* Cd2SSe (space group P3m1), (11-20) surface, 6.4 Å film: PET-MAD-S 1.6+D3(BJ) (machine-learned potential) surface energy 0.51 J/m2